First-principles data

Fe9PtNi2 (space group P4/mmm), Ag substituting for Fe (next to 8 Fe), 1 in 18 by r2SCAN (remark: doubtful: the cells may differ in a second way, such as a distortion that only some of them made, so their differences needn't come from the stated change) -> net spin magnetic moment per cell 51.26 Bohr magnetons
In4P3As (space group I212121), neutral As vacancy, 32-atom cell by TASK (remark: doubtful: the moment doesn't fit the electron count, so bands are partly filled on this k-mesh) -> net spin magnetic moment per cell 0.561 Bohr magnetons, maximum site-projected spin moment 0.063 Bohr magnetons
BaNiO3 (space group P63mc), As substituting for Ni, 1 in 6 by PBEsol -> net spin magnetic moment per cell 1 Bohr magnetons, maximum site-projected spin moment 0.325 Bohr magnetons
orthorhombic CaGe2O5, phosphorus replacing oxygen (site 4 of 4), sublattice concentration 1/20 by PBEsol -> net spin magnetic moment per cell 1 Bohr magnetons, maximum site-projected spin moment 0.398 Bohr magnetons
kapellasite (H6Cu3ZnO6Cl2), chromium replacing copper, sublattice concentration 1/6 by PBEsol -> net spin magnetic moment per cell 7 Bohr magnetons, maximum site-projected spin moment 2.521 Bohr magnetons
Mn2Cl2BrI (space group #8), neutral vacant iodine site, 24-atom simulation cell by r2SCAN+rVV10 -> net spin magnetic moment per cell 1 Bohr magnetons, maximum site-projected spin moment 4.580 Bohr magnetons
CrScMgS4 (space group #74), neutral scandium antisite on the magnesium site, 28-atom simulation cell by mTASK -> net spin magnetic moment per cell 13 Bohr magnetons, maximum site-projected spin moment 3.552 Bohr magnetons
In4CdMgO8 (space group #12), neutral vacant indium site (4-fold site), 28-atom simulation cell by r2SCAN -> net spin magnetic moment per cell 3 Bohr magnetons, maximum site-projected spin moment 0.691 Bohr magnetons